{"compound": "BaCaFeN2", "space_group": "C2/m", "method": "r2SCAN meta-GGA", "Ba-projected mean phonon frequency [cm-1]": 99, "Ca-projected mean phonon frequency [cm-1]": 202, "Fe-projected mean phonon frequency [cm-1]": 240, "N-projected mean phonon frequency [cm-1]": 405}
{"compound": "1T-Gd2CCl2", "method": "r2SCAN+rVV10", "Gd-projected mean phonon frequency [cm-1]": 120, "C-projected mean phonon frequency [cm-1]": 389, "Cl-projected mean phonon frequency [cm-1]": 179}
{"compound": "FrLiPo", "space_group": "P4/nmm, no. 129", "method": "r2SCAN+rVV10", "Fr-projected mean phonon frequency [cm-1]": 42, "Li-projected mean phonon frequency [cm-1]": 246, "Po-projected mean phonon frequency [cm-1]": 57}
{"compound": "Zn2InCr3S8", "space_group": "R-3m, no. 166", "method": "r2SCAN meta-GGA", "Zn-projected mean phonon frequency [cm-1]": 144, "In-projected mean phonon frequency [cm-1]": 129, "Cr-projected mean phonon frequency [cm-1]": 233, "S-projected mean phonon frequency [cm-1]": 271}
{"compound": "Li4Sm3Ge4", "space_group": "Immm, no. 71", "method": "r2SCAN meta-GGA", "Li-projected mean phonon frequency [cm-1]": 377, "Sm-projected mean phonon frequency [cm-1]": 99, "Ge-projected mean phonon frequency [cm-1]": 140}
{"compound": "BaPd5", "space_group": "P6/mmm, no. 191", "method": "r2SCAN meta-GGA", "Ba-projected mean phonon frequency [cm-1]": 86, "Pd-projected mean phonon frequency [cm-1]": 126}
{"compound": "BaLaGaO4", "space_group": "P212121", "method": "r2SCAN meta-GGA", "Ba-projected mean phonon frequency [cm-1]": 99, "La-projected mean phonon frequency [cm-1]": 137, "Ga-projected mean phonon frequency [cm-1]": 256, "O-projected mean phonon frequency [cm-1]": 366}
{"compound": "La2CuInS5", "space_group": "Cmc21", "method": "r2SCAN meta-GGA", "La-projected mean phonon frequency [cm-1]": 108, "Cu-projected mean phonon frequency [cm-1]": 121, "In-projected mean phonon frequency [cm-1]": 111, "S-projected mean phonon frequency [cm-1]": 225}
{"compound": "Mg5Pt10Si16", "space_group": "F-43m", "method": "r2SCAN meta-GGA", "Mg-projected mean phonon frequency [cm-1]": 204, "Pt-projected mean phonon frequency [cm-1]": 114, "Si-projected mean phonon frequency [cm-1]": 315}
{"compound": "As2Te2Se", "space_group": "R-3m", "method": "r2SCAN+rVV10", "As-projected mean phonon frequency [cm-1]": 113, "Te-projected mean phonon frequency [cm-1]": 97, "Se-projected mean phonon frequency [cm-1]": 113}
{"compound": "SrCu2GeSe4", "space_group": "Ama2", "method": "r2SCAN meta-GGA", "Sr-projected mean phonon frequency [cm-1]": 95, "Cu-projected mean phonon frequency [cm-1]": 115, "Ge-projected mean phonon frequency [cm-1]": 198, "Se-projected mean phonon frequency [cm-1]": 145}
{"compound": "MnFeS2", "space_group": "P-4m2, no. 115", "method": "r2SCAN+rVV10", "arithmetic mean of the phonon frequencies [cm-1]": 213, "Debye temperature from the first moment of the phonon density of states [K]": 409, "width of the widest forbidden frequency range between phonon bands [cm-1]": 46, "vibrational energy at 0 K [meV atom⁻¹]": 39.6, "constant-volume specific heat (Cv, 298 K) [J/(g K)]": 0.515}
{"compound": "YFeO4", "space_group": "I41/amd, no. 141", "method": "r2SCAN+U", "Y-projected mean phonon frequency [cm-1]": 177, "Fe-projected mean phonon frequency [cm-1]": 346, "O-projected mean phonon frequency [cm-1]": 396}
{"compound": "K2Te2", "space_group": "P-62m", "method": "r2SCAN+rVV10", "K-projected mean phonon frequency [cm-1]": 106, "Te-projected mean phonon frequency [cm-1]": 73}
{"compound": "Hf8C5N3", "space_group": "R-3m, no. 166", "method": "r2SCAN meta-GGA", "Hf-projected mean phonon frequency [cm-1]": 152, "C-projected mean phonon frequency [cm-1]": 586, "N-projected mean phonon frequency [cm-1]": 473}
{"compound": "Sr3UO6", "space_group": "P21/c, no. 14", "method": "r2SCAN meta-GGA", "Sr-projected mean phonon frequency [cm-1]": 137, "U-projected mean phonon frequency [cm-1]": 168, "O-projected mean phonon frequency [cm-1]": 352}
{"compound": "InAlN2", "space_group": "Pmc21, no. 26", "method": "r2SCAN meta-GGA", "In-projected mean phonon frequency [cm-1]": 166, "Al-projected mean phonon frequency [cm-1]": 416, "N-projected mean phonon frequency [cm-1]": 564}
{"compound": "mullite-type Bi2Ga2Al2O9", "method": "r2SCAN meta-GGA", "Bi-projected mean phonon frequency [cm-1]": 113, "Ga-projected mean phonon frequency [cm-1]": 241, "Al-projected mean phonon frequency [cm-1]": 466, "O-projected mean phonon frequency [cm-1]": 458}
{"compound": "Ca3LaP3", "space_group": "P213", "method": "r2SCAN meta-GGA", "Ca-projected mean phonon frequency [cm-1]": 171, "La-projected mean phonon frequency [cm-1]": 106, "P-projected mean phonon frequency [cm-1]": 215}
{"compound": "Cs2CoCl4", "space_group": "Pnma, no. 62", "method": "r2SCAN+U+rVV10", "Cs-projected mean phonon frequency [cm-1]": 53, "Co-projected mean phonon frequency [cm-1]": 184, "Cl-projected mean phonon frequency [cm-1]": 143}
{"compound": "Th(SO4)(OH)2", "space_group": "Pnma, no. 62", "method": "r2SCAN meta-GGA", "Th-projected mean phonon frequency [cm-1]": 122, "H-projected mean phonon frequency [cm-1]": 1585, "S-projected mean phonon frequency [cm-1]": 693, "O-projected mean phonon frequency [cm-1]": 463}
{"compound": "La2TeF4", "space_group": "R-3m, no. 166", "method": "r2SCAN meta-GGA", "La-projected mean phonon frequency [cm-1]": 126, "Te-projected mean phonon frequency [cm-1]": 100, "F-projected mean phonon frequency [cm-1]": 256}
{"compound": "ZnP2", "space_group": "Pna21", "method": "r2SCAN meta-GGA", "Zn-projected mean phonon frequency [cm-1]": 156, "P-projected mean phonon frequency [cm-1]": 320}
{"compound": "Cu2ZnSiTe2Se2", "space_group": "C2, no. 5", "method": "r2SCAN meta-GGA", "Cu-projected mean phonon frequency [cm-1]": 125, "Zn-projected mean phonon frequency [cm-1]": 133, "Si-projected mean phonon frequency [cm-1]": 324, "Te-projected mean phonon frequency [cm-1]": 121, "Se-projected mean phonon frequency [cm-1]": 157}